DFT results

crystal  system  theory  remark  core-level C 1s binding-energy shift (relative to C bonded to 2 H, N and C in gaseous Zr(NEtMe)4) [eV]  initial-state part of the C 1s shift (relative to C bonded to 2 H, N and C in gaseous Zr(NEtMe)4) [eV]  final-state (screening) part of the C 1s shift (relative to C bonded to 2 H, N and C in gaseous Zr(NEtMe)4) [eV]
α-cristobalite SiO2(101) with 4.9 Q³ silanols/nm²  C atom (in C9H24N3Zr; bonded to 2 H, N and C; one of 3 alike) of the adsorbed product of the step O-H* + Zr(NEtMe)4 → O-Zr(NEtMe)3* + HNEtMe, adsorbed at a surface density of 0.61 × 10¹⁴ per cm²  r2SCAN ΔSCF on r2SCAN+rVV10 geometries  not checked against measurements; the product may have lower forms  0.06  0.56  -0.50